| compound | system | functional | remark | result |
|---|---|---|---|---|
| N-doped diamond (Fd-3m) with [N] = 5.5×10²¹ cm⁻³ (3.12 at.% on C sites) | periodic doping, neutral charge state, lattice vectors held at pristine r2SCAN values, 3m symmetry at the dopant, SOC off | r²SCAN | not checked against measurements | computed EC − EV of the undoped host 4.331 eV |
| 2H-WS2 (P63/mmc) with Zr on 4.17% of the W sites (7.7×10²⁰ cm⁻³) | bulk layered crystal, periodic array of neutral dopants, at the undoped r2SCAN+rVV10 lattice, no spin-orbit coupling | HSE06 on r2SCAN+rVV10 geometries | not checked against measurements | computed EC − EV of the undoped host 1.576 eV; computed doped-supercell band gap (filled to empty bands, sampled k-points) 0.260 eV |
| Si3Ge (P-4m2) with B on 0.521% of the Si sites (1.9×10²⁰ cm⁻³) | ordered alloy, periodic array of neutral dopants, site beside 4 Si, at the undoped r2SCAN lattice, site symmetry -42m, no spin-orbit coupling | LAK on r2SCAN geometries | not checked against measurements | computed EC − EV of the undoped host 0.929 eV |
| Re-substituted In2O3 (Ia-3, 3.12% of In atoms replaced, dopant density 9.5×10²⁰ cm⁻³) | ordered array of neutral impurities, 6 nearest-neighbor O, pure host's r2SCAN lattice, local symmetry -3, spin-orbit coupling neglected | LAK on r2SCAN geometries | not checked against measurements | computed EC − EV of the undoped host 1.913 eV |
| GaSb (F-43m) with In on 3.12% of the Ga sites (5.5×10²⁰ cm⁻³) | periodic array of neutral dopants, at the undoped r2SCAN+rVV10 lattice, no spin-orbit coupling | r²SCAN | not checked against measurements | computed EC − EV of the undoped host 0.506 eV; computed doped-supercell band gap (filled to empty bands, sampled k-points) 0.508 eV |
| rutile GeO2 (P42/mnm) containing 2.2×10²¹ cm⁻³ substitutional F on O sites (3.12% site fraction) | non-SOC calculation, ordered array of neutral impurities, host at its undoped r2SCAN lattice constants | TASK on r2SCAN geometries | not checked against measurements | computed EC − EV of the undoped host 3.378 eV |